monoclinic Ga2GeO5 [C2/c, monoclinic]
functional: r2SCAN
Wigner coherence term as a fraction of the total lattice thermal conductivity at 300 K (r2SCAN, Boltzmann transport): 8 %
ratio of the largest to the smallest principal lattice thermal conductivity at 300 K calculated with r2SCAN: 1.2
lattice thermal conductivity along the least conductive direction at 300 K (r2SCAN): 6.69 W/m-K
mean relative phonon linewidth at 300 K (r2SCAN): 1.9 %
highest principal lattice thermal conductivity (LTC) at 300 K from an r2SCAN phonon BTE calculation: 7.87 W/m-K
phonon mean free path at which the normalized cumulative κL reaches 0.5 (BTE with r2SCAN, T = 300 K): 32.1 nm

rhombohedral bismuth(III) bromide [R-3, rhombohedral]
functional: r2SCAN
clamped-ion dielectric permittivity ε(∞): 4.60

orthorhombic iron tetraphosphide [C222_1, orthorhombic]
functional: r2SCAN
heat of formation: -0.33 eV atom⁻¹

orthorhombic HfCs2O3 [Cmcm, orthorhombic]
functional: r²SCAN+rVV10
remark: without LO-TO splitting
top zone-centre optical mode: 709 cm^-1

rhombohedral ZrHfNaTe3 [R3m, rhombohedral]
functional: PBEsol
computed VBM–CBM gap: 0.00 eV

BaSrZn [I4mm]
functional: PBE
V/N: 40.4 A^3/atom

monoclinic potassium hexaiodotellurate(IV) [P2_1/c, monoclinic]
functional: r²SCAN+rVV10
volumetric mass density: 4.34 g cm⁻³
energy relative to the most stable decomposition products: -33 meV/atom
E_coh: 2.31 eV atom⁻¹

Chevrel-type Mo6CdS8
functional: r2SCAN
V/N: 18.5 A^3/atom

double perovskite MgLa2GeO6
functional: r2SCAN
magnetic moment: 0.00 μ_B/atom

tetragonal ZnBe2Ni3 [P4/mmm, tetragonal]
functional: r2SCAN
volumetric mass density: 7.45 g cm⁻³
energy relative to the most stable decomposition products: 3 meV/atom
E_coh: 4.23 eV atom⁻¹
total density of states (TDOS) at EF: 0.25 per eV per atom

low-barium disilicate
functional: r²SCAN, averaged at 300 K
mean hole effective mass mh*: 4.24 m_e

trigonal PbB2O3F2 [P3, trigonal]
functional: r2SCAN
magnetic moment: 0.00 μ_B/atom

Mo3Re [Pm-3n]
functional: r2SCAN
heat of formation: 0.00 eV atom⁻¹

CaSb2 [P21/m]
functional: r2SCAN
heat of formation: -0.72 eV atom⁻¹

triclinic Bi4O7 [P-1, triclinic]
functional: r2SCAN
optical dielectric constant calculated with r2SCAN: 6.16

GaSbO4 [Cmmm]
functional: r2SCAN
volumetric mass density: 6.57 g cm⁻³
energy relative to the most stable decomposition products: -99 meV/atom
E_coh: 4.59 eV atom⁻¹
experimental value: GaSbO4 (tetragonal, P42/mnm): density = 6.57 g/cm³

Sn3Bi2Sb6 [R-3m]
functional: r²SCAN+rVV10
magnetic moment: 0.00 μ_B/atom

tetragonal AgLi5As2 [P-4m2, tetragonal]
functional: DD-r²SCANH with spin-orbit coupling
minimum direct energy gap less the fundamental gap with the dielectric-dependent hybrid DD-r²SCANH: 0.00 eV

bct-boron nitride
functional: r²SCAN+D4
heat of formation: -1.26 eV atom⁻¹
experimental value: BN (phase not stated): formation enthalpy = -60.7 kcal/mol (powder, 298 K, combustion calorimetry)

tetragonal Al3Cs [I-4m2, tetragonal]
functional: r2SCAN
volumetric mass density: 3.17 g cm⁻³
energy relative to the most stable decomposition products: 11 meV/atom
E_coh: 2.87 eV atom⁻¹

cubic NaSbSe2 [Fd-3m, cubic]
functional: r2SCAN
m*_DOS,e: 1.24 m_e
m*e along the lightest axis: 0.28 m_e
electron effective mass in the heaviest direction: 0.28 m_e
splitting between the lowest and next conduction bands at the conduction band minimum: 0.90 eV
DOS effective mass md* for holes: 9.28 m_e
smallest principal effective mass of holes: 1.17 m_e

orthorhombic cesium metaniobate [Pbcm, orthorhombic]
functional: r2SCAN
computed VBM–CBM gap: 4.54 eV

orthorhombic silver(I) sulfate [Fddd, orthorhombic]
functional: HSE06
computed direct gap Eg^dir: 3.29 eV

orthorhombic MgNaSb [Pnma, orthorhombic]
functional: r2SCAN
electron band mass: 0.51 m_e